DFT results

We ran DFT (PBEsol) on Se substituting for Te in La5Co2Te [Fmmm] (1 in 4) and found that its D(E) averaged from about 0.4 eV below to about 0.4 eV above EF is 1.070 states/eV per atom.
When an Ir substitutional (IrNi) in hcp nickel [P6₃/mmc] (Ir doping level: 6.25%) is calculated with AM05, the D(E) averaged from about 0.4 eV below to about 0.4 eV above EF is 1.646 states/eV per atom, the near-EF spin polarization is -56.63 %, the net spin magnetisation per cell is 9.818 μB and the maximum local spin moment is 0.682 μB.
We ran r2SCAN meta-GGA on a neutral Pt vacancy in VPt2Pd6 [Fmmm] (27-atom cell) and found that its D(E) averaged from about 0.4 eV below to about 0.4 eV above EF is 0.937 states/eV per atom.
When Al substituting for In (AlIn) (12-fold site) in intermetallic Sc₃Rh₂In₄ [P-6] (1-in-12 replacement) is calculated with r2SCAN+SOC, the D(E) averaged from about 0.4 eV below to about 0.4 eV above EF is 0.508 states/eV per atom.
When I substituting for S in PdBiS [P213] (1 in 8) is calculated with HSE06 hybrid DFT, the D(E) averaged from about 0.4 eV below to about 0.4 eV above EF is 0.250 states/eV per atom.
When a neutral Co vacancy defect (VCo) (site 1 of 2) in intermetallic Hf₄IrCo₃ [R-3m] (32-site supercell) is calculated with BEEF-vdW, the D(E) averaged from about 0.4 eV below to about 0.4 eV above EF is 0.773 states/eV per atom, the near-EF spin polarization is 12.66 %, the net spin magnetisation per cell is 11.87 μB and the maximum local spin moment is 1.234 μB.
We ran DFT (PBEsol) on HfNb2TiO8 [C2] and found that its D(E) averaged from about 0.4 eV below to about 0.4 eV above EF is 0.551 states/eV per atom and its maximum local spin moment is 0.477 μB.
When the scandium platinum aluminum silicide Sc₂Pt₄AlSi [Amm2] is calculated with r2SCAN meta-GGA, the D(E) averaged from about 0.4 eV below to about 0.4 eV above EF is 0.316 states/eV per atom.
We ran r2SCAN meta-GGA on Ge substituting for As in NpAs [Fm-3m] (1 in 16) and found that its D(E) averaged from about 0.4 eV below to about 0.4 eV above EF is 0.760 states/eV per atom, its near-EF spin polarization is 83.55 %, its net spin magnetisation per cell is 62.17 μB and its maximum local spin moment is 3.666 μB.
When intermetallic Sc₁₂In₃Sn [P4/mmm] is calculated with r2SCAN+SOC, the D(E) averaged from about 0.4 eV below to about 0.4 eV above EF is 1.465 states/eV per atom.
We ran optB88-vdW on a neutral Al vacancy defect (VAl) (site 3 of 5) in intermetallic Pt₃NiCuAl₇ [Amm2] (24-site supercell) and found that its D(E) averaged from about 0.4 eV below to about 0.4 eV above EF is 0.518 states/eV per atom.
When TaPtSSe₃ [P3m1] is calculated with r2SCAN+D3(BJ), the D(E) averaged from about 0.4 eV below to about 0.4 eV above EF is 0.306 states/eV per atom.
We ran DFT-LDA on a neutral H interstitial defect (Hᵢ) in calcium indium oxide Ca₆InO₈ [Fm-3m] (30-site supercell) and found that its D(E) averaged from about 0.4 eV below to about 0.4 eV above EF is 0.467 states/eV per atom.
We ran r2SCAN meta-GGA on the strontium copper silicide SrCu₃Si₂ [P6₃/mmc] and found that its D(E) averaged from about 0.4 eV below to about 0.4 eV above EF is 0.349 states/eV per atom.
We ran HSE06+D3(BJ) on a neutral Mo vacancy defect (VMo) in TiMoS₂Se₂ [P3m1] (24-site supercell) (remark: doubtful: the cell, or its vacuum, may be too small for this result) and found that its D(E) averaged from about 0.4 eV below to about 0.4 eV above EF is 0.265 states/eV per atom.
When P substituting for C (PC) in Cr₄GeC₂As [P-6m2] (1-in-8 replacement) is calculated with HSE06 hybrid DFT, the D(E) averaged from about 0.4 eV below to about 0.4 eV above EF is 0.231 states/eV per atom, the near-EF spin polarization is 7.27 % and the maximum local spin moment is 2.860 μB.
When Co substituting for Ni (site 2 of 3) in Fe3Pt2Ni5 [P4/mmm] (10% Co) is calculated with SOGGA, the D(E) averaged from about 0.4 eV below to about 0.4 eV above EF is 1.153 states/eV per atom, the near-EF spin polarization is -42.12 %, the net spin magnetisation per cell is 24.41 μB and the maximum local spin moment is 2.714 μB.
We ran HSE06 hybrid DFT on Be substituting for Co (BeCo) in γ′-TaCo₃ (Be doping level: 8.33%) and found that its D(E) averaged from about 0.4 eV below to about 0.4 eV above EF is 0.383 states/eV per atom.
When Zn substituting for Al in Ag2CuAl [P4mm] (1 in 8) is calculated with DFT (PBEsol), the D(E) averaged from about 0.4 eV below to about 0.4 eV above EF is 0.256 states/eV per atom.
When Ir substituting for Si (IrSi) in iron monosilicide [Pm-3m] (1-in-16 replacement) is calculated with r2SCAN meta-GGA, the D(E) averaged from about 0.4 eV below to about 0.4 eV above EF is 0.505 states/eV per atom.
When the calcium gold copper phosphide Ca₂AuCuP₂ [P-6m2] is calculated with HSE06 hybrid DFT (remark: doubtful: the average over energy may be far from the value at the Fermi level itself, and can even change the other way), the D(E) averaged from about 0.4 eV below to about 0.4 eV above EF is 0.145 states/eV per atom.
We ran DFT (PBEsol) on Pd substituting for Ni (PdNi) in intermetallic NbFeIrNi [Pmmm] (1-in-8 replacement) and found that its D(E) averaged from about 0.4 eV below to about 0.4 eV above EF is 0.654 states/eV per atom, its near-EF spin polarization is -37.89 %, its net spin magnetisation per cell is 12.95 μB and its maximum local spin moment is 1.862 μB.
We ran DFT (PBEsol) on intermetallic Zr₃Co₈In [P3m1] and found that its D(E) averaged from about 0.4 eV below to about 0.4 eV above EF is 1.265 states/eV per atom, its near-EF spin polarization is -23.47 % and its maximum local spin moment is 0.757 μB.
When ordered Hf₀.₅Zr₀.₅Cr₂ [F-43m] is calculated with r2SCAN-L, the D(E) averaged from about 0.4 eV below to about 0.4 eV above EF is 0.798 states/eV per atom.